DFT results

compound, case, functional, remark, result
Ge–O bond cleavage in Ge(OH)3-OSiH3 (a cluster model of SiGe oxide) by NH3 in aqueous solution, "3 added explicit waters, c(etchant) = 1 mol/L, along the associative path", ωB97M-V/SMD//B3LYP-D4, this method missed its lab check, "Gibbs energy of the third intermediate relative to the separated reactants (adduct, 25 °C) 48.7 kJ/mol; Gibbs energy of the product complex relative to the separated reactants (25 °C) 18.7 kJ/mol"
HF2⁻-mediated Si–N bond breaking in the Si(NH2)2F-NHSiH3 cluster model of silicon nitride in water, "2 added explicit waters, c(etchant) = 1 mol/L, along the associative path", ωB97M-V/SMD//B3LYP-D4, this method missed its lab check, "Gibbs energy of the third intermediate relative to the separated reactants (adduct, 25 °C) -18.3 kJ/mol; Gibbs energy of the fourth intermediate relative to the separated reactants (adduct, 25 °C) 10.5 kJ/mol; Gibbs energy of the fifth transition state relative to the separated reactants (H transfer, 25 °C) 18.8 kJ/mol; Gibbs energy of the fifth intermediate relative to the separated reactants (adduct, 25 °C) 15.4 kJ/mol; Gibbs energy of the sixth transition state relative to the separated reactants (Si-N breaks, 25 °C) 15.5 kJ/mol; Gibbs energy of the product complex relative to the separated reactants (25 °C) -48.5 kJ/mol"
H3PO4-assisted water attack on the H-rich nitride or polysilazane model cluster SiH2(NH2)-NHSiH3 in the aqueous phase with rupture of the Si–N bond, "3 added explicit waters, c(etchant) = 1 mol/L, along the associative path", LC-ωPBE-D3(BJ)/SMD//B3LYP-D4, this method missed its lab check, "Gibbs energy of the third intermediate relative to the separated reactants (adduct, 25 °C) -31.4 kJ/mol; Gibbs energy of the fourth intermediate relative to the separated reactants (adduct, 25 °C) -34.5 kJ/mol; Gibbs energy of the fifth transition state relative to the separated reactants (Si-O breaks, 25 °C) -14.6 kJ/mol; Gibbs energy of the fifth intermediate relative to the separated reactants (adduct, 25 °C) -42.9 kJ/mol; Gibbs energy of the product complex relative to the separated reactants (25 °C) -46.5 kJ/mol"
HF-induced splitting of Si(NH2)3-NHCH3 (SiCN model cluster) at its Si–N bond with H3O⁺ as co-reactant under aqueous conditions, "associative reaction path, 1 M etchant as a preformed complex, 3 added explicit waters", ωB97M-V/SMD//B3LYP-D4, this method missed its lab check, "Gibbs energy of the third intermediate relative to the separated reactants (adduct, 25 °C) -126.2 kJ/mol; Gibbs energy of the fourth transition state relative to the separated reactants (Si-F forms, 25 °C) -90.1 kJ/mol; Gibbs energy of the fourth intermediate relative to the separated reactants (adduct, 25 °C) -166.1 kJ/mol; Gibbs energy of the fifth transition state relative to the separated reactants (Si-N breaks, 25 °C) -125.8 kJ/mol; Gibbs energy of the product complex relative to the separated reactants (25 °C) -216.3 kJ/mol"